Al₃Sc₂W (R3̄m) by PBEsol, at 300 K with vibrations => mean atomic volume at T = 300 K from the PBEsol functional with lattice vibrations 17.91 Å³/atom